Simulation summary

1. trigonal Ag$_2$PtPd$_3$S$_6$ (P$\bar{3}$m1, #164), 16 GPa: DFT-PBEsol lowest Γ-point phonon frequency excluding acoustic modes (imaginary reported as negative) 86.80 cm^-1
2. tetragonal Mg$_2$CaH$_6$ (P4/mmm, #123), ε$_{biax}$ = +2.4% in the (110) plane, all other strains zero: r²SCAN+D3(BJ)-ATM lowest Γ-point phonon frequency excluding acoustic modes (imaginary reported as negative) 125.0 cm^-1, average ε$_∞$ 3.519, polarization-averaged long-wavelength refractive index 1.876
3. rhombohedral Ga$_4$ZnMgO$_8$ (R3m, #160): DFT-r2SCAN lowest Γ-point phonon frequency excluding acoustic modes (imaginary reported as negative) 134.0 cm^-1, average κ$_L$ at 300 K 19.85 W m-1 K-1, in-plane (⊥ c) lattice thermal conductivity at 300 K 20.11 W m-1 K-1, c-axis lattice thermal conductivity at 300 K 19.34 W m-1 K-1, isotropic average of the lattice thermal conductivity tensor at 300 K in the absence of isotopic disorder 20.12 W m-1 K-1 [expt.: Zn0.5Mg0.5Ga2O4 (alloy, spinel, Fd-3m): thermal conductivity 10.34 W/(m K) (single crystal, 298 K)]
4. WNi4 (I4/m), -1% uniaxial strain along [100]: DFT-PBEsol lowest Γ-point phonon frequency excluding acoustic modes (imaginary reported as negative) 182.2 cm^-1
5. V3Cu (Cmmm), at 5 GPa: PET-OMat-S (machine-learned potential) lowest Γ-point phonon frequency excluding acoustic modes (imaginary reported as negative) 93.10 cm^-1
6. cubic GaNiMo$_2$ (F$\bar{4}$3m, #216), constrained to the Fe$_2$NiGa lattice: DFT-r2SCAN lowest Γ-point phonon frequency excluding acoustic modes (imaginary reported as negative) 242.5 cm^-1
7. Ti5Ta (P-1): EAM (force field) lowest Γ-point phonon frequency excluding acoustic modes (imaginary reported as negative) 41.91 cm^-1
8. orthorhombic W$_3$Ti (Immm, #71), constrained to the TiCr$_3$ lattice: SevenNet-0 (machine-learned potential) (remark: doubtful: it relaxed to a cell whose proportions differ from the given one's by over 8%) lowest Γ-point phonon frequency excluding acoustic modes (imaginary reported as negative) 96.17 cm^-1
9. trigonal SnCdSe (P3m1, #156): HISS lowest Γ-point phonon frequency excluding acoustic modes (imaginary reported as negative) 47.13 cm^-1
10. monoclinic CdPbBaO$_2$Br$_2$ (Cm, #8): DFT-r2SCAN lowest Γ-point phonon frequency excluding acoustic modes (imaginary reported as negative) 54.17 cm^-1, average ε$_∞$ 4.185, polarization-averaged long-wavelength refractive index 2.046
11. BaPt4Cd (F-43m): PET-MAD-S 1.6 (machine-learned potential) lowest Γ-point phonon frequency excluding acoustic modes (imaginary reported as negative) 63.20 cm^-1
12. rhombohedral Zn$_4$Co$_2$Mn (R$\bar{3}$m, #166), constrained to the MnCo$_2$Al$_4$ lattice: MACE-MPA-0 (machine-learned potential) (remark: doubtful: the cells may differ in a second way, such as a distortion that only some of them made, so their differences needn't come from the stated change) lowest Γ-point phonon frequency excluding acoustic modes (imaginary reported as negative) 74.09 cm^-1
13. trigonal MoHf$_2$ (P$\bar{3}$m1, #164): SevenNet-l3i5 (machine-learned potential) lowest Γ-point phonon frequency excluding acoustic modes (imaginary reported as negative) 68.98 cm^-1
14. monoclinic Au$_2$RbCs$_3$P$_2$ (Pm, #6), biaxially strained by +1.5% in the (001) plane: DFT-PBEsol lowest Γ-point phonon frequency excluding acoustic modes (imaginary reported as negative) 26.67 cm^-1
15. tetragonal Mg$_3$BN$_3$ (P4/mmm, #123), biaxially strained by -3% in the (001) plane: DFT-PBEsol lowest Γ-point phonon frequency excluding acoustic modes (imaginary reported as negative) 143.9 cm^-1, average κ$_L$ at 300 K 24.93 W m-1 K-1, in-plane (⊥ c) lattice thermal conductivity at 300 K 29.62 W m-1 K-1, isotropic average of the lattice thermal conductivity tensor at 300 K in the absence of isotopic disorder 25.80 W m-1 K-1
16. AuSbF6 (R-3): BLYP lowest Γ-point phonon frequency excluding acoustic modes (imaginary reported as negative) 61.24 cm^-1